Calculated properties

* LaOSe (space group Cmce): an optimally tuned hybrid (PBE-based) tuned share of exact exchange at short range 30.3 %, spread of the Wannier function that it's tuned on 2.63 Å²
* MoLiRbO4 (space group P213, no. 198): an optimally tuned hybrid (PBE-based) tuned share of exact exchange at short range 28.7 %, spread of the Wannier function that it's tuned on 2.93 Å²
* ScYLi6O6 (space group R3, no. 146): an optimally tuned hybrid (PBE-based) tuned share of exact exchange at short range 30.4 %, spread of the Wannier function that it's tuned on 1.02 Å²
* MoMgCa2O6 (space group P21/c, no. 14): an optimally tuned hybrid (PBE-based) tuned share of exact exchange at short range 23.1 %, spread of the Wannier function that it's tuned on 1.19 Å²
* Cs2LiYF6 (space group Fm-3m): an optimally tuned hybrid (PBE-based) tuned share of exact exchange at short range 42.5 %, spread of the Wannier function that it's tuned on 1.17 Å²
* minrecordite (CaZnC2O6): an optimally tuned hybrid (PBE-based) tuned share of exact exchange at short range 33.5 %, spread of the Wannier function that it's tuned on 0.95 Å²
* LuOCl (space group P4/nmm, no. 129): an optimally tuned hybrid (PBE-based) tuned share of exact exchange at short range 40.0 %, spread of the Wannier function that it's tuned on 1.46 Å²
* BiAgCs2Br6 (space group Fm-3m, no. 225): an optimally tuned hybrid (PBE-based) tuned share of exact exchange at short range 42.3 %, spread of the Wannier function that it's tuned on 1.97 Å²
* In2CdRbP3 (space group P42/mmc, no. 131): an optimally tuned hybrid (PBE-based) tuned share of exact exchange at short range 19.0 %, spread of the Wannier function that it's tuned on 3.89 Å²
* rhombohedral YOCl: an optimally tuned hybrid (PBE-based) tuned share of exact exchange at short range 46.5 %, spread of the Wannier function that it's tuned on 1.46 Å²
* AlHTe (space group Pmn21, no. 31): an optimally tuned hybrid (PBE-based) tuned share of exact exchange at short range 36.8 %, spread of the Wannier function that it's tuned on 2.90 Å²
* tetragonal ZrO2: an optimally tuned hybrid (PBE-based) tuned share of exact exchange at short range 24.2 %, spread of the Wannier function that it's tuned on 1.19 Å²